When Sr2Pd2As (space group C2/m) is calculated with r²SCAN+rVV10, the zz component of the As electric-field-gradient tensor in its principal axis system is -9.48 ×10²¹ V/m², the asymmetry parameter of the electric field gradient at As is 0.60, the magnitude of CQ(As) is 71.3 MHz and the highest ν_NQR(As) is 37.7 MHz. We ran r2SCAN meta-GGA on tetragonal MoCo₈ (space group I4/mmm) and found that its zz component of the Mo electric-field-gradient tensor in its principal axis system is -4.28 ×10²¹ V/m², its asymmetry parameter of the electric field gradient at Mo is 0.00, its magnitude of CQ(Mo) is 2.28 MHz and its highest ν_NQR(Mo) is 0.684 MHz. We ran r2SCAN meta-GGA on YTi2Ir3 (space group P4/mmm) and found that its zz component of the Y electric-field-gradient tensor in its principal axis system is -12.8 ×10²¹ V/m², its asymmetry parameter of the electric field gradient at Y is 0.00, its zz component of the Ti electric-field-gradient tensor in its principal axis system is 1.70 ×10²¹ V/m², its asymmetry parameter of the electric field gradient at Ti is 0.00, its magnitude of CQ(Ti) is 10.1 MHz and its highest ν_NQR(Ti) is 2.17 MHz. We ran r²SCAN+rVV10 on orthorhombic Li₂AgBr₂Cl (space group Cmc2₁) and found that its zz component of the Li electric-field-gradient tensor in its principal axis system is -0.031 ×10²¹ V/m², its asymmetry parameter of the electric field gradient at Li is 0.17, its magnitude of CQ(Li) is 0.030 MHz, its highest ν_NQR(Li) is 0.015 MHz, its zz component of the Ag electric-field-gradient tensor in its principal axis system is -0.61 ×10²¹ V/m² and its asymmetry parameter of the electric field gradient at Ag is 0.90.